First-principles data

SrV2O6 [P-31m] | DFT-r2SCAN | in-plane (ab) hole effective mass: 1.8 m_0 | c-axis hole effective mass: 1.4 m_0
Ba2TaAs3 [Cmce] | r2SCAN+rVV10 | hole mass along the a-axis: 0.12 m_0 | c-axis hole effective mass: 0.55 m_0 | hole effective mass along the b axis: 6.5 m_0